Computed values

| Formula | Symmetry | System | Functional | Remark | VBM depth below vacuum [eV] |
|---|---|---|---|---|---|
| NaH (sodium hydride) | Fm$\bar{3}$m, cubic | (001) slab, 12.0-Å-thick slab | rSCAN | - | 4.46 |
| ordered In$_{0.5}$Ga$_{0.5}$As | P3m1, trigonal | (11$\bar{2}$0) slab, 4.1-Å-thick slab | DFT-PBE | - | 5.39 |
| CsCNS | Pnma, orthorhombic | (100) slab, 11.9-Å-thick slab | DFT-r2SCAN | - | 5.77 |
| SnSSe | Cm, monoclinic | 2D sheet, 1 ML | PBE+D3(BJ) | doubtful | 6.19 |